Calculated properties

formula	space group	case	functional	remark	result
planar-constrained hexagonal h-AlN with 8.33% of the cations replaced by In	-	Al<sub>44</sub>In<sub>4</sub>N<sub>48</sub> SQS supercell, one configuration, coherent with wurtzite (0001) at -3% biaxial strain	r2SCAN	not checked against measurements	energy relative to the wurtzite film 721.7 meV per formula unit
Si<sub>3</sub>N<sub>4</sub> (silicon nitride)	P6<sub>3</sub>/m	β-Si<sub>3</sub>N<sub>4</sub>-type phase, compressive loading in the [0001] direction, remaining stresses relaxed to zero	RPBE	past the first instability in r2SCAN	true compressive stress (at 24% compressive strain) 212.9 GPa; true compressive stress (at 25% compressive strain) 228.6 GPa; true compressive stress (at 25.5% compressive strain) 226.2 GPa; true compressive stress (at 26% compressive strain) 176.4 GPa
a-InGaZnO<sub>4</sub> model prepared by cooling at 3 K/ps	-	O atom (bonded to 1 In, 1 Ga and 2 Zn; 2.89 Å from the defect) at an O vacancy holding one H (charge +1; as H on metal; the missing O was bonded to 2 Ga and 1 Zn; nearest metals Ga at 1.7 Å, Zn at 1.8 Å, Ga at 2.1 Å, Zn at 3.6 Å and In at 3.6 Å)	r2SCAN	not checked against measurements; a learned potential made the glass; includes a lasting rearrangement of the glass; without the cell's charged background, about 0.2 eV higher per unit of positive charge; with the core hole its sign may differ	initial-state O 1s binding-energy shift (relative to its element's mean in the defect-free film) 0.30 eV; initial-state O 1s binding-energy shift (relative to the same atom without the defect) -0.11 eV
indium gallium oxide (amorphous, 1 In per 1 Ga)	-	In atom (bonded to 5 O; 3.98 Å from the defect) at interstitial H (charge +1; as a hydroxyl; nearest metals Ga at 2.4 Å, In at 2.6 Å, In at 2.6 Å, In at 2.9 Å and In at 3.2 Å)	r2SCAN	such values missed their lab check, which had only other elements; a learned potential made the glass	quadrupole coupling C_Q of ¹¹⁵In 264 MHz; field-gradient asymmetry η 0.86
O on N's site in a stack of monoclinic HfO2(010) between TiN(001) electrodes with 7.5 more O per nm²	-	N = 9.4×10¹³ cm⁻², inside the electrode at 4.4 Å from interface 1, first shell of 6 Ti	r2SCAN	one site in one model	length of the O atom's shortest bond, to Ti 2.15 Å; Bader charge of the O atom -1.42 e
tBuCOOH adsorbed on amorphous Al2O3 with 7.2 OH per nm²	-	coverage 0.90 per nm², intact	r²SCAN+rVV10	one small patch, and a learned potential made the glass; the surface is metastable, as it has a lower form	net Bader charge on the adsorbate -0.05 e; vacuum level shift on adsorption -0.62 eV
bare wurtzite ZnO(10-10)	-	Cl atom (in Cl3Hf; bonded to Hf, and to Zn of the surface; one of 2 alike) of the adsorbed product of the step HfCl4 → HfCl3* + Cl*, coverage 0.75 per nm²	HSE06 ΔSCF on r²SCAN+rVV10 geometries	not checked against measurements; the product may have lower forms	core-level Cl 2p3/2 binding-energy shift (relative to Cl bonded to Hf in gaseous HfCl4) -1.58 eV
cerium-doped Hf<sub>0.5</sub>Zr<sub>0.5</sub>O<sub>2</sub>, antipolar orthorhombic phase (Pbca), dopant concentration 6.25% of cation sites	-	cell and ions relaxed to zero stress, single Hf<sub>15</sub>Zr<sub>15</sub>Ce<sub>2</sub>O<sub>64</sub> SQS cell	r²SCAN+rVV10	-	volume per cation site 33.75 Å³
monoclinic hafnium oxide	-	substitutional Ta impurity at the Hf site (Ta<sub>Hf</sub>), charge 0, spin 1/2, about C1 symmetry, nucleus: Hf with 7 O at 2.04 to 2.26 Å, 3.29 Å from the atom with the most spin	HSE06	hardly checked against measurements for such a metal; the isotropic part lacks core polarization	isotropic ¹⁷⁷Hf hyperfine coupling a 7.05 MHz; axial ¹⁷⁷Hf hyperfine coupling b (A∥ = a + 2b) 0.26 MHz
Co substituting for Al at the Σ3 (111)[1-10] symmetric tilt grain boundary in CsCl-type RhAl	-	one solute atom per 0.61 nm²	r2SCAN	not checked against measurements	segregation energy from a substitutional site in bulk RhAl (negative if bound) (most stable site) -0.26 eV
aqueous [ZnF<sub>2</sub>(OH)(H<sub>2</sub>O)]⁻ ion	-	tetrahedral shape, 2S + 1 = 1	B3LYP-D4/C-PCM with 12 explicit outer waters	-	mean bond length from Zn to F 1.950 Å; mean bond length from Zn to hydroxide 1.931 Å; mean bond length from Zn to water 2.031 Å; number of hydrogen bonds donated to the outer waters 3; number of hydrogen bonds accepted from the outer waters 6
CH<sub>3</sub>C(CH<sub>3</sub>)O* + O* → CH<sub>3</sub>C(CH<sub>2</sub>)O* + OH* on Mo(110)	-	-	harmonic transition-state theory on rev-vdW-DF2	this method missed its lab check on barriers	log10 of the forward rate constant in s⁻¹ (200 °C, per site at unit coverages) 0.2; log10 of the forward rate constant in s⁻¹ (300 °C, per site at unit coverages) 2.4; log10 of the forward rate constant in s⁻¹ (400 °C, per site at unit coverages) 3.9; log10 of the backward rate constant in s⁻¹ (300 °C, per site at unit coverages) 6.4
otherwise unpassivated Si(001)-(2×1) with Ge in the topmost layer	-	reaction GeH2* → Ge* + H2(g) (elimination from an adsorbed fragment; the group's H leaves with one of its own H atoms) bridging the two atoms of one dimer (Ge and Ge), 2.36 nm² supercell	r²SCAN+rVV10	the surface rearranged as it relaxed	H-H distance at the transition state (a bond that the reaction forms) 1.05 Å; Ge-H distance at the transition state (a bond that the reaction breaks, shorter of two) 1.71 Å; Ge-H distance at the transition state (a bond that the reaction breaks, longer of two) 1.80 Å; lower bound on the transition state's imaginary frequency 860 cm-1
dissociation of gaseous Bi(SiH<sub>3</sub>)<sub>3</sub>⁻ into Bi(SiH<sub>3</sub>)<sub>2</sub> and SiH<sub>3</sub>⁻	-	-	ωB97M-V//ωB97X-D3(BJ)	not checked against measurements	dissociation energy at 0 K 1.24 eV
amorphous phase of In-Ga-Zn-O with 1:1:4 cation stoichiometry	-	O atom (bonded to 2 In and 1 Zn; 3.64 Å from the defect) at an O vacancy (charge +2; the missing O was bonded to 1 In, 1 Ga and 1 Zn; nearest metals In at 2.2 Å, Zn at 2.3 Å, Ga at 2.8 Å, Zn at 3.1 Å and Zn at 3.4 Å)	LAK on r²SCAN geometries	such values missed their lab check; a learned potential made the glass	quadrupole coupling C_Q of ¹⁷O 4.53 MHz
scission of surface-bound CH<sub>3</sub>OH into surface-bound CH<sub>3</sub> and OH on the Co/Si termination of CoSi(100)	-	-	optB88-vdW//rev-vdW-DF2	the same calculation in rev-vdW-DF2 missed its lab check	activation barrier from the adsorbed reactant 1.39 eV; energy of the transition state relative to the gas-phase reactant 0.53 eV
WSi<sub>2</sub> (tungsten disilicide)	I4/mmm	C11b-type structure	r2SCAN	-	Bader charge of W (on the site beside 10 Si) 0.07 e; Bader charge of Si (on the site beside 5 Si and 5 W) -0.04 e
vacant O site near the boundary between non-crystalline ZrO<sub>2</sub> and non-crystalline Al<sub>2</sub>O<sub>3</sub>	-	5.6 Å deep in the a-ZrO<sub>2</sub> layer measured from interface 2, bonded to 3 Zr	HISS	one site in one model; a nearby site is lower; a lower state of another sort isn't counted; the same calculation in HSE06 missed its lab check	transition level above valence band of amorphous ZrO2 (+1/0) 4.35 eV
bcc W(110)/Si (12.3 atoms/nm²)/bcc W(110) interface	-	stacking from bottom to top, close-packed rows parallel	PBEsol with spin–orbit coupling + Landauer transport	the same calculation in r2SCAN missed its lab check on sharp joins of pure metals; an idealized interface	specific resistance 1.90 fΩ m²; mean electron reflection probability 58.7 %; Landauer conductance per area 0.3084 ×10¹⁵ S/m²
amorphous Ta<sub>3</sub>N<sub>5</sub> network	-	one H2O molecule, at rest in the lowest-energy site of one cell, centered 2.36 Å from the nearest atom of the pristine glass, shortest contact H–N 1.85 Å	r²SCAN+rVV10	a learned potential made the glass; bonds of the glass change; for the intact gas, which may also react with the glass	harmonic wavenumber of the guest with the glass held still (7th highest mode) 410 cm-1; harmonic wavenumber of the guest with the glass held still (8th highest mode) 310 cm-1; harmonic wavenumber of the guest with the glass held still (9th highest mode) 180 cm-1
In<sub>4</sub>PdSr	Cmcm	r2SCAN-relaxed structure, a < c < b	PBEsol	-	mean Fermi velocity 8.15 ×10⁵ m/s
Si (silicon)	-	Bi–C defect pair (Bi<sub>Si</sub>–C<sub>i</sub>), charge +1, Cs symmetry, atom: the defect's C, with 3 Si as neighbours	r2SCAN	-	on-site force constant (stiffest axis, with all other atoms held) 36.1 eV/Å²; on-site force constant (middle axis, with all other atoms held) 30.6 eV/Å²; on-site force constant (softest axis, with all other atoms held) 1.46 eV/Å²
TiSi	Pnma	antisite disorder, long-range order parameter 0.50, where 1 is ordered and 0 random, atoms at rest, averaged over directions	LDA + Kubo-Greenwood on PBEsol geometries	not checked against measurements; run without spin, though such a defect may be magnetic; the lattice partly rebuilt itself on relaxing; a cell changed shape, which a film might not allow	residual resistivity 186 μΩ cm
a-Ta<sub>2</sub>O<sub>5</sub> slab with 4.7 surface OH per nm²	-	reaction O-H* + HfCl4 → O-HfCl3* + HCl, surface cell area 1.27 nm²	r²SCAN+rVV10	not checked against measurements; one patch of a glass that a learned potential made; other bonds change too; the slab has a lower form	reaction energy (from the separated reactants to the separated products) -1.47 eV; desorption energy of the gaseous product 0.30 eV
solid Si6Cl12 (SMILES Cl[Si]1(Cl)[Si](Cl)(Cl)[Si](Cl)(Cl)[Si](Cl)(Cl)[Si](Cl)(Cl)[Si]1(Cl)Cl)	-	molecular solid, C2/c, 2 f.u. per primitive cell	PBE0-D4//rev-vdW-DF2	the same calculation in rev-vdW-DF2 missed its lab check on differences between like compounds; melting and decomposition are ignored	log10 of the vapor pressure in Pa (25 °C) -2.9; log10 of the vapor pressure in Pa (75 °C) -0.2; log10 of the vapor pressure in Pa (125 °C) 1.8; log10 of the vapor pressure in Pa (175 °C) 3.3; sublimation temperature at a vapor pressure of 1 Torr 409 K
gas-phase reaction SeMeF → SeMe + F	-	-	r²SCAN-D4//PBE0-D3(BJ)	-	bond dissociation enthalpy at 298 K 335.9 kJ/mol
I-atom loss on electron ionization of gaseous ReI<sub>5</sub> (products: ReI<sub>4</sub>⁺ + I + 2 e⁻)	-	-	PBE0-D3(BJ)//ωB97X-D3(BJ)	not checked against measurements	thermochemical threshold energy at 0 K 8.87 eV
interstitial O<sub>2</sub> molecule in 10:1:1 amorphous In-Ga-Zn oxide (ratio In:Ga:Zn)	-	void-adjacent site, q = 0 geometry: triplet O<sub>2</sub>, d(O–In) = 2.64 Å, no metal bond on the second O, E<sub>F</sub> = E<sub>CBM</sub>, referenced to gas-phase O<sub>2</sub>	HSE06	a learned potential made the glass; not checked against measurements, and a related check on crystals missed; without dispersion; one site in one model	formation energy (charge 0) 1.45 eV; formation energy (charge -1) 0.97 eV
the reaction chain-C6* → CCCC* + C2* on Al-terminated γ-TiAl(110)	-	chain-C6: a chain of bare carbon atoms	harmonic transition-state theory on r²SCAN+rVV10//rev-vdW-DF2	the same calculation in rev-vdW-DF2 missed its lab check on barriers; the slab's lower magnetic state isn't used	log10 of the forward rate constant in s⁻¹ (200 °C) 2.0; log10 of the forward rate constant in s⁻¹ (300 °C) 4.0; log10 of the forward rate constant in s⁻¹ (400 °C) 5.4; log10 of the backward rate constant in s⁻¹ (300 °C, per site at unit coverages) 8.7
zinc-blende GaAs	F-43m	Cl on As's site, neutral, Cl relaxed off the site, 1e20 defects/cm³	r²SCAN + T-matrix and Boltzmann transport	this method missed its lab check; rough, as an atom is too loosely held to be harmonic	lattice thermal conductivity at 200 K 16.6 W/(m K); lattice thermal conductivity at 400 K 11.2 W/(m K); lattice thermal conductivity at 600 K 8.58 W/(m K)
gas-phase reaction CH3CH(CH3)NH2 → CH3CHNH2 + CH3	-	-	CCSD(T)//PBE0-D3(BJ)	-	reaction enthalpy at 298 K 346.1 kJ/mol
gas-phase dissociative electron attachment e⁻ + SeHPh → SePh⁻ + H	-	-	r²SCAN-D4//ωB97X-D3(BJ)	not checked against measurements	thermochemical threshold energy at 0 K 0.78 eV